| Formula | System | Theory | Remark | Result |
|---|---|---|---|---|
| tetragonal perovskite barium metatitanate | substitutional Cr impurity at the Ba site | HSE06 | the perfect host is probably unstable at 0 K; a further charge may be stable; a charge may not be stable; this method missed its lab check | max. stable charge state q 4 e |
| amorphous In3GaZn2O8 capped with amorphous HfO2 | Zn atom (bonded to 4 O at 2.04 to 2.13 Å; 1.9 Å from the defect's centre; 1.6 Å into the amorphous In3GaZn2O8 from the interface) at an O vacancy (charge 0; 1.6 Å into the amorphous In3GaZn2O8 from the interface) in a stack | PBEsol ΔSCF on HSE06 geometries | atoms' shifts narrowly missed their lab check; one small model of the interface | Zn 2p core-level shift with respect to the mean binding energy in the interior of a-In3GaZn2O8 without the defect 0.07 eV; zinc 2p chemical shift excluding final-state screening, referred to the average photoemission line inside the amorphous In3GaZn2O8 film without the defect 0.72 eV; screening contribution to the Zn 2p binding-energy shift with respect to the average inside the a-In3GaZn2O8 without the defect -0.65 eV |
| amorphous InGaZnO4 generated with a cooling rate of 3 K/ps | Ga atom (bonded to 4 O; 3.13 Å from the defect) at interstitial H (charge -1; as H on metal; nearest metals Zn at 1.7 Å, Zn at 1.9 Å, In at 2.2 Å, Ga at 2.7 Å and Ga at 3.1 Å) | LAK on r2SCAN geometries | such values missed their lab check; a learned potential made the glass; usually not the lowest form at this charge; includes a lasting rearrangement of the glass | NQCC C_Q for Ga-71 14.1 MHz |
| antimony–thallium neutral-atom pair in isolation | state: lowest found, energy reference: free atoms | scalar-relativistic MP2 | not checked against measurements | interaction potential at an internuclear distance of 0.9 Å 563.2 eV; interaction potential at an internuclear distance of 1 Å 357.5 eV; interaction potential at an internuclear distance of 1.1 Å 227.6 eV |